Simulation summary

crystal	space group	theory	result	experiment
pyrite-type MgF2	-	DFT-r2SCAN	mass density 3.44 g/cm³; E_compound − E_competing phases 57 meV atom⁻¹; cohesive energy per atom 4.93 eV atom⁻¹	MgF2 (P42/mnm): cohesive energy 4.8686 eV per atom (single crystal, atomization enthalpy at 298.15 K); MgF2 (sellaite, P42/mnm): density 3.148 g/cm³ (artificial material)
Tl2PO3	Pbca	r²SCAN+rVV10	magnetization M 0.0 μ_B/atom	-